DFT results

- diamond-cubic germanium [No. 227], (0 0 1) surface, 5.7 Å thick hydrogen-passivated film: optB88-vdW (remark: doubtful: it includes the strain energy of another functional's geometry) surface energy referenced to the bulk and molecular H2 0.585 J/m2
- hexagonal diamond silicon, (10-10) surface, 6.7 Å thick hydrogen-passivated film: DFT-PBE surface energy referenced to the bulk and molecular H2 0.138 J/m2
- ordered Si0.5Ge0.5 [No. 187], (11-20) surface, 9.8 Å thick hydrogen-passivated film: DFT-r2SCAN surface energy referenced to the bulk and molecular H2 0.241 J/m2
- 4H-SiC [P63mc], (10-10) surface, 8.0 Å film, hydrogen-capped: PW91 (remark: doubtful: it includes the strain energy of another functional's geometry) surface energy referenced to the bulk and molecular H2 -0.086 J/m2